| Formula | Symmetry | Case | Functional | Remark | Result |
|---|---|---|---|---|---|
| α-cristobalite SiO2(101) surface with a coverage of 4.9 Cl/nm² | - | etch step (*O)3SiCl + HF(g) + H2O(g) → (*O)3SiF + HCl(g) + H2O(g) (HF replacing Cl, with H2O as the proton's relay), 1.63 nm² cell | transition-state theory on HSE06-D3(BJ)//r2SCAN+rVV10 with a ωB97M-V cluster correction | r2SCAN+rVV10 missed its lab check on barriers; a higher saddle may lie on the way | log10 of the rate constant in s⁻¹ for passage from the adsorbed state through the TS at 25 °C -4.1; log10 of the rate constant in s⁻¹ for passage from the adsorbed state through the TS at 250 °C 1.9; log10 of the rate constant in s⁻¹ for passage from the adsorbed state through the TS at 600 °C 5.1 |
| InGaZnO4 in a low-density amorphous state at 4.75 g/cm³ | - | H atom (neighbours Zn at 1.78 Å (which has 3 O); nearest O at 2.42 and 2.65 Å; H at 2.17 Å) with the most spin in its sphere at an O vacancy holding two H (charge +1; as two H on metals; the missing O was bonded to 1 In and 3 Zn; nearest metals Zn at 1.8 Å, In at 2.0 Å, Zn at 2.1 Å, Zn at 3.0 Å and Zn at 3.1 Å) | LAK on r2SCAN geometries | a learned potential made the glass; the structure isn't a minimum in HSE06; this form is never the stable one in HSE06 | A_iso(¹H) 1045 MHz; A_min(¹H) (hyperfine principal value of smallest magnitude) 1042 MHz; middle eigenvalue of the ¹H hyperfine matrix (ordered by magnitude) 1044 MHz; ¹H A-tensor principal value (largest by absolute value) 1049 MHz |
| HfO2 | Pca21 | complex of Si on the Hf site and H in an interstitial position, charge +1, C1 symmetry, atom: the defect's H, with 1 O and 1 Hf as neighbours | DFT-r2SCAN | - | maximum eigenvalue of the atom's 3×3 on-site Hessian block (all other atoms frozen) 41.6 eV/Å²; middle eigenvalue of the on-site force-constant matrix with all other atoms held fixed 5.08 eV/Å²; smallest eigenvalue of the on-site force-constant matrix with all other atoms held fixed 1.15 eV/Å²; EZP(H) − EZP(D) in the harmonic approximation 89 meV |